Calculations on cubic CsTiBO4 [F-43m] with r2SCAN meta-GGA yield a B0 of 131 GPa.
Calculations on Sn5SbAs4 [R-3m] with r2SCAN meta-GGA yield a B0 of 65 GPa.